r2SCAN predicts that ScTe4 (space group P4/mcc, No. 124) has a N(E) within ~0.2 eV of E_F of 0.324 states/eV per atom. BEEF-vdW predicts that a Zr2Ni2In(100) slab (space group Cmmm, No. 65) (7.8 Å thick film) has a N(E) within ~0.2 eV of E_F of 0.953 states/eV per atom. rev-vdW-DF2 gives a Sr2Cu(110) slab (space group I4/mmm, No. 139) (8.0 Å thick film) a N(E) within ~0.2 eV of E_F of 1.056 states/eV per atom. vdW-DF3-opt2 gives Pt3Pd2Zn4 (space group P-3m1, No. 164) a N(E) within ~0.2 eV of E_F of 0.275 states/eV per atom. HISS predicts that the (100) surface of Nb2MnSi2 (space group P4/mbm) (6.3 Å film) (remark: not the ground state) has a N(E) within ~0.2 eV of E_F of 0.381 states/eV per atom, a spin polarization ratio near the Fermi energy of -33.89 % and a largest local magnetic moment (spin contribution) of 4.202 μB. r2SCAN predicts that a La3Fe2B2N3(100) slab (space group I4/mmm, No. 139) (5.5 Å thick film) has a N(E) within ~0.2 eV of E_F of 0.363 states/eV per atom, a spin polarization ratio near the Fermi energy of 4.85 % and a largest local magnetic moment (spin contribution) of 2.775 μB. r2SCAN+SOC gives HfTaNb (space group P3m1, No. 156) a N(E) within ~0.2 eV of E_F of 1.265 states/eV per atom and an average Fermi velocity of 3.088 10⁵ m/s. r2SCAN+SOC predicts that the (110) surface of Y2AuAg3 (space group P4mm) (10.4 Å film) (remark: doubtful) has a N(E) within ~0.2 eV of E_F of 0.569 states/eV per atom.